m-zirconia, carbon–germanium complex (C_O–Ge_Zr), charge +2, at a 3-fold site of O, C1 symmetry, atom: the defect's C, with 2 O and 1 Ge as neighbours / r²SCAN / Einstein wavenumber ν̃_E in the stiffest direction with the remaining atoms held fixed 1201 1/cm / ν̃_E (intermediate-stiffness axis, all other atoms fixed) 1128 1/cm / lowest principal Einstein frequency of the atom with the rest of the lattice held fixed 519 1/cm
rhombohedral lanthanum aluminate [R-3c, no. 167], nitrogen–nitrogen complex (N_O–N_O), charge +3, C1 symmetry, atom: one of the defect's two N, with 1 N, 1 Al and 2 La as neighbours / r²SCAN / Einstein wavenumber ν̃_E in the stiffest direction with the remaining atoms held fixed 1350 1/cm / ν̃_E (intermediate-stiffness axis, all other atoms fixed) 407 1/cm / lowest principal Einstein frequency of the atom with the rest of the lattice held fixed 304 1/cm
2H-MoS2 [P63/mmc], O on S's site, 2H polytype, at the measured lattice, charge 0, C3v symmetry, atom: the defect's O, with 3 Mo as neighbours / r²SCAN / Einstein wavenumber ν̃_E in the stiffest direction with the remaining atoms held fixed 523 1/cm / ν̃_E (intermediate-stiffness axis, all other atoms fixed) 466 1/cm / lowest principal Einstein frequency of the atom with the rest of the lattice held fixed 464 1/cm
InP (indium phosphide), antisite phosphorus on the indium sublattice, charge 0, C3v symmetry, atom: the defect's P, with 3 P as neighbours / r²SCAN / Einstein wavenumber ν̃_E in the stiffest direction with the remaining atoms held fixed 314 1/cm / ν̃_E (intermediate-stiffness axis, all other atoms fixed) 314 1/cm / lowest principal Einstein frequency of the atom with the rest of the lattice held fixed 225 1/cm
cubic yttrium oxide [Ia-3, no. 206], silicon–hydrogen complex (Si_Y–H_i), charge 0, C3 symmetry, atom: the defect's H, with 1 Si as neighbours / r²SCAN (remark: the structure may be metastable in r2SCAN) / Einstein wavenumber ν̃_E in the stiffest direction with the remaining atoms held fixed 2304 1/cm / ν̃_E (intermediate-stiffness axis, all other atoms fixed) 896 1/cm / lowest principal Einstein frequency of the atom with the rest of the lattice held fixed 891 1/cm
Si (silicon), aluminum–chromium complex (Al_Si–Cr_i), charge +1, Cs but nearly C3v symmetry, atom: the defect's Al, with 4 Si and 1 Cr as neighbours / PBEsol at r2SCAN's lattice / Einstein wavenumber ν̃_E in the stiffest direction with the remaining atoms held fixed (supercell of 64 sites, one k-point) 425 1/cm
o-hafnium oxide [Pca2_1, no. 29], nitrogen–titanium complex (N_O–Ti_Hf), charge +1, at a 3-fold site of O, C1 symmetry, atom: the defect's N, with 1 O, 1 Ti and 2 Hf as neighbours / r²SCAN / Einstein wavenumber ν̃_E in the stiffest direction with the remaining atoms held fixed 676 1/cm / ν̃_E (intermediate-stiffness axis, all other atoms fixed) 543 1/cm / lowest principal Einstein frequency of the atom with the rest of the lattice held fixed 429 1/cm
rutile tin dioxide [P4_2/mnm, no. 136], nitrogen–tantalum complex (N_O–Ta_Sn), charge 0, Cs symmetry, atom: the defect's N, with 1 Ta and 2 Sn as neighbours / r²SCAN / Einstein wavenumber ν̃_E in the stiffest direction with the remaining atoms held fixed 850 1/cm / ν̃_E (intermediate-stiffness axis, all other atoms fixed) 605 1/cm / lowest principal Einstein frequency of the atom with the rest of the lattice held fixed 352 1/cm
ZnO (zinc oxide), lithium–silicon complex (Li_Zn–Si_Zn), charge +1, Cs symmetry, atom: the defect's Si, with 4 O as neighbours / r²SCAN (remark: further local modes may be missing) / Einstein wavenumber ν̃_E in the stiffest direction with the remaining atoms held fixed 638 1/cm / ν̃_E (intermediate-stiffness axis, all other atoms fixed) 608 1/cm / lowest principal Einstein frequency of the atom with the rest of the lattice held fixed 607 1/cm
AlN (aluminum nitride), silicon–nitrogen complex (Si_Al–N_i), charge +1, Cs symmetry, atom: the defect's Si, with 4 N as neighbours / r²SCAN / Einstein wavenumber ν̃_E in the stiffest direction with the remaining atoms held fixed 641 1/cm / ν̃_E (intermediate-stiffness axis, all other atoms fixed) 576 1/cm / lowest principal Einstein frequency of the atom with the rest of the lattice held fixed 546 1/cm
HfZrO4 (HZO) [Pc, no. 7], carbon–nitrogen complex (C_O–N_O), polar orthorhombic phase, Hf and Zr in alternate (001) planes, charge +3, at a 4-fold site of O and a 3-fold site of O, C1 symmetry, atom: the defect's C, with 1 N, 1 O, 2 Hf and 1 Zr as neighbours / r²SCAN (remark: the structure may be metastable in r2SCAN) / Einstein wavenumber ν̃_E in the stiffest direction with the remaining atoms held fixed 1092 1/cm / ν̃_E (intermediate-stiffness axis, all other atoms fixed) 896 1/cm / lowest principal Einstein frequency of the atom with the rest of the lattice held fixed 444 1/cm